Computed values

## rock-salt ZrC
r2SCAN results
elongation of the Wulff polyhedron: 1
particle flatness (Wulff model): 1
area fraction of the dominant facet family in the Wulff shape: 100 %
weighted surface energy of the Wulff shape: 1.71 J/m^2
formation energy E_f of 5 nm NPs: -0.794 eV per atom
sphericity (Wulff construction): 0.81
lab value: mean surface energy = 0.9 J/m²

## TiWRe [Cmcm]
r²SCAN+rVV10 results
elongation of the Wulff polyhedron: 1.05
particle flatness (Wulff model): 1
weighted surface energy of the Wulff shape: 3.661 J/m^2
formation energy E_f of 5 nm NPs: 0.082 eV per atom
sphericity (Wulff construction): 0.95

## UFeGa [P-62m]
r2SCAN results
elongation of the Wulff polyhedron: 1.01
particle flatness (Wulff model): 1
area fraction of the dominant facet family in the Wulff shape: 39 %
weighted surface energy of the Wulff shape: 1.44 J/m^2
formation energy E_f of 5 nm NPs: 0.059 eV per atom
sphericity (Wulff construction): 0.96

## Sc6Se2S3 [C2/m]
r2SCAN results
elongation of the Wulff polyhedron: 1.01
particle flatness (Wulff model): 1.01
area fraction of the dominant facet family in the Wulff shape: 67 %
weighted surface energy of the Wulff shape: 0.625 J/m^2
formation energy E_f of 5 nm NPs: -1.683 eV per atom
sphericity (Wulff construction): 0.81

## TiGeO4 [Cmmm]
r²SCAN+rVV10 results
elongation of the Wulff polyhedron: 1.24
particle flatness (Wulff model): 1.3
area fraction of the dominant facet family in the Wulff shape: 22 %
weighted surface energy of the Wulff shape: 1.41 J/m^2
formation energy E_f of 5 nm NPs: -2.517 eV per atom
sphericity (Wulff construction): 0.928

## Ti7NbN8 [Fm-3m]
r2SCAN results
elongation of the Wulff polyhedron: 1
particle flatness (Wulff model): 1
weighted surface energy of the Wulff shape: 1.486 J/m^2
formation energy E_f of 5 nm NPs: -1.707 eV per atom

## PrThN2 [P4/mmm]
r2SCAN results
elongation of the Wulff polyhedron: 1
particle flatness (Wulff model): 1.02
area fraction of the dominant facet family in the Wulff shape: 59 %
weighted surface energy of the Wulff shape: 1.06 J/m^2
formation energy E_f of 5 nm NPs: -1.485 eV per atom
sphericity (Wulff construction): 0.83

## Sc2SbTe [P63/mmc]
r2SCAN results
elongation of the Wulff polyhedron: 1.23
particle flatness (Wulff model): 1
area fraction of the dominant facet family in the Wulff shape: 49 %
weighted surface energy of the Wulff shape: 0.77 J/m^2
formation energy E_f of 5 nm NPs: -1.113 eV per atom
sphericity (Wulff construction): 0.94

## Sn3Si [P-4m2]
r²SCAN+rVV10 results
elongation of the Wulff polyhedron: 1
particle flatness (Wulff model): 1.04
weighted surface energy of the Wulff shape: 0.86 J/m^2
formation energy E_f of 5 nm NPs: 0.309 eV per atom
sphericity (Wulff construction): 0.97
A({001})/A_total from the Wulff construction: 1 %

## hexagonal WC
r²SCAN+rVV10 results
elongation of the Wulff polyhedron: 1.19
particle flatness (Wulff model): 1
area fraction of the dominant facet family in the Wulff shape: 32 %
weighted surface energy of the Wulff shape: 4.45 J/m^2
formation energy E_f of 5 nm NPs: 0.153 eV per atom
sphericity (Wulff construction): 0.96
lab value: mean surface energy = 2.8 J/m²

## Ho2NiMnO6 double perovskite
r²SCAN+U results
elongation of the Wulff polyhedron: 1.01
particle flatness (Wulff model): 1.06
area fraction of the dominant facet family in the Wulff shape: 33 %
weighted surface energy of the Wulff shape: 1.67 J/m^2
formation energy E_f of 5 nm NPs: -2.765 eV per atom
sphericity (Wulff construction): 0.924

## Hf3Ir2In3 [P-62m]
r2SCAN results
elongation of the Wulff polyhedron: 1
particle flatness (Wulff model): 1.03
area fraction of the dominant facet family in the Wulff shape: 51 %
weighted surface energy of the Wulff shape: 1.616 J/m^2
formation energy E_f of 5 nm NPs: -0.441 eV per atom
sphericity (Wulff construction): 0.95

## AlB2-type CrB2 [P6/mmm]
r2SCAN results
elongation of the Wulff polyhedron: 1
particle flatness (Wulff model): 1.1
weighted surface energy of the Wulff shape: 2.176 J/m^2
formation energy E_f of 5 nm NPs: -0.209 eV per atom
sphericity (Wulff construction): 0.90

## SnTe3 [P21/m]
r²SCAN+rVV10 results
elongation of the Wulff polyhedron: 1.22
particle flatness (Wulff model): 1.065
area fraction of the dominant facet family in the Wulff shape: 21 %
weighted surface energy of the Wulff shape: 0.30 J/m^2
formation energy E_f of 5 nm NPs: 0.003 eV per atom
sphericity (Wulff construction): 0.94

## Ag2CdGeTe4 [I-4]
r²SCAN+rVV10 results
elongation of the Wulff polyhedron: 1.13
particle flatness (Wulff model): 1
weighted surface energy of the Wulff shape: 0.405 J/m^2
formation energy E_f of 5 nm NPs: -0.068 eV per atom
sphericity (Wulff construction): 0.93

## ThNi5 [P6/mmm]
r2SCAN results
elongation of the Wulff polyhedron: 1.16
particle flatness (Wulff model): 1
area fraction of the dominant facet family in the Wulff shape: 29 %
weighted surface energy of the Wulff shape: 2.136 J/m^2
formation energy E_f of 5 nm NPs: -0.136 eV per atom
sphericity (Wulff construction): 0.97

## stannite-type Cu2HgGeS4
r²SCAN+rVV10 results
elongation of the Wulff polyhedron: 1
particle flatness (Wulff model): 1.29
weighted surface energy of the Wulff shape: 0.60 J/m^2
formation energy E_f of 5 nm NPs: -0.281 eV per atom
A({001})/A_total from the Wulff construction: 15.6 %

## Hf6Co16Ge7 [Fm-3m]
r2SCAN results
elongation of the Wulff polyhedron: 1
particle flatness (Wulff model): 1
weighted surface energy of the Wulff shape: 2.139 J/m^2
formation energy E_f of 5 nm NPs: -0.168 eV per atom
sphericity (Wulff construction): 0.96

## TaVO5 [Pnma]
r2SCAN results
elongation of the Wulff polyhedron: 1.184
particle flatness (Wulff model): 1.18
area fraction of the dominant facet family in the Wulff shape: 56 %
weighted surface energy of the Wulff shape: 0.65 J/m^2
formation energy E_f of 5 nm NPs: -2.736 eV per atom
sphericity (Wulff construction): 0.82

## MnFeAl [P4/nmm]
r2SCAN results
elongation of the Wulff polyhedron: 1.05
particle flatness (Wulff model): 1
area fraction of the dominant facet family in the Wulff shape: 39 %
weighted surface energy of the Wulff shape: 1.79 J/m^2
formation energy E_f of 5 nm NPs: 0.004 eV per atom
sphericity (Wulff construction): 0.94

## CeHf3O8 [P-1]
r2SCAN results
elongation of the Wulff polyhedron: 1.08
particle flatness (Wulff model): 1.052
area fraction of the dominant facet family in the Wulff shape: 26 %
weighted surface energy of the Wulff shape: 1.13 J/m^2
formation energy E_f of 5 nm NPs: -3.602 eV per atom
sphericity (Wulff construction): 0.89

## Zr4N [Cmce]
r2SCAN results
elongation of the Wulff polyhedron: 1.04
particle flatness (Wulff model): 1.094
area fraction of the dominant facet family in the Wulff shape: 36 %
weighted surface energy of the Wulff shape: 1.92 J/m^2
formation energy E_f of 5 nm NPs: -0.536 eV per atom
sphericity (Wulff construction): 0.96

## Zr3Ge2 [P4/mbm]
r2SCAN results
elongation of the Wulff polyhedron: 1
particle flatness (Wulff model): 1.008
area fraction of the dominant facet family in the Wulff shape: 45 %
weighted surface energy of the Wulff shape: 1.85 J/m^2
formation energy E_f of 5 nm NPs: -0.614 eV per atom
sphericity (Wulff construction): 0.96

## Sc4TeS2 [R-3m]
r2SCAN results
elongation of the Wulff polyhedron: 1.04
particle flatness (Wulff model): 1
area fraction of the dominant facet family in the Wulff shape: 94 %
weighted surface energy of the Wulff shape: 0.66 J/m^2
formation energy E_f of 5 nm NPs: -1.421 eV per atom
sphericity (Wulff construction): 0.83

## Mo3B2 [P4/mbm]
r2SCAN results
elongation of the Wulff polyhedron: 1
particle flatness (Wulff model): 1.04
area fraction of the dominant facet family in the Wulff shape: 44 %
weighted surface energy of the Wulff shape: 2.94 J/m^2
formation energy E_f of 5 nm NPs: -0.136 eV per atom
sphericity (Wulff construction): 0.95

## Pd2Cu [I4/mmm]
r2SCAN results
elongation of the Wulff polyhedron: 1
particle flatness (Wulff model): 1.04
weighted surface energy of the Wulff shape: 1.65 J/m^2
formation energy E_f of 5 nm NPs: 0.100 eV per atom
sphericity (Wulff construction): 0.94

## Hg7Cd4 [P-6m2]
r2SCAN results
remark: with most of the surface rearranged
elongation of the Wulff polyhedron: 1
particle flatness (Wulff model): 1
weighted surface energy of the Wulff shape: 0.33 J/m^2
formation energy E_f of 5 nm NPs: 0.079 eV per atom
sphericity (Wulff construction): 0.95

## NdDyTe2 [R3m]
r²SCAN+rVV10 results
elongation of the Wulff polyhedron: 1.03
particle flatness (Wulff model): 1
area fraction of the dominant facet family in the Wulff shape: 63 %
weighted surface energy of the Wulff shape: 0.80 J/m^2
formation energy E_f of 5 nm NPs: -1.436 eV per atom
sphericity (Wulff construction): 0.89

## Sc2TeS [R3m]
r2SCAN results
elongation of the Wulff polyhedron: 1
particle flatness (Wulff model): 1.04
weighted surface energy of the Wulff shape: 0.753 J/m^2
formation energy E_f of 5 nm NPs: -1.585 eV per atom
sphericity (Wulff construction): 0.90

## MgSn2O5 [Cmcm]
r2SCAN results
elongation of the Wulff polyhedron: 1.04
particle flatness (Wulff model): 1.44
area fraction of the dominant facet family in the Wulff shape: 52 %
weighted surface energy of the Wulff shape: 1.08 J/m^2
formation energy E_f of 5 nm NPs: -1.975 eV per atom
sphericity (Wulff construction): 0.872

## Cu2MgSiTe4 [I-42m]
r²SCAN+rVV10 results
elongation of the Wulff polyhedron: 1
particle flatness (Wulff model): 1.18
weighted surface energy of the Wulff shape: 0.53 J/m^2
formation energy E_f of 5 nm NPs: -0.202 eV per atom
sphericity (Wulff construction): 0.95
A({001})/A_total from the Wulff construction: 15.8 %

## Zr3Ga5 [Cmcm]
r2SCAN results
elongation of the Wulff polyhedron: 1
particle flatness (Wulff model): 1.119
weighted surface energy of the Wulff shape: 1.49 J/m^2
formation energy E_f of 5 nm NPs: -0.463 eV per atom
sphericity (Wulff construction): 0.94